Computed values

PET-OMat-S (machine-learned potential) predicts that a neutral Co vacancy defect (VCo) (site 1 of 2) in Co2NiCu (I-4m2, tetragonal) (relative to the pure elements, supercell of 32 atoms) has an energy of formation of 1.30 eV. PET-OMat-S (machine-learned potential) predicts that ordered CoGa0.25Al0.75 (Pmmm, orthorhombic) has an atomic volume of 11.7 A^3/atom. LDA predicts that the Ga5N2P3(100) surface (Imm2, orthorhombic) (slab thickness = 5.4 Å) has a CBM depth below vacuum of 4.73 eV. GGA-PBEsol predicts that the Ti4Nb3(110) surface (I4/mmm, tetragonal) (slab thickness = 11.5 Å) has a surface energy of 2.08 J/m2.